[PET-OMat-S+D3(BJ) (machine-learned potential)] BiAgSe2 in P-421m, no. 113: enthalpy of formation = -0.22 eV per atom [experimental value: BiAgSe2 (P-3m1): formation enthalpy -94.1 kJ/mol (298 K, EMF)]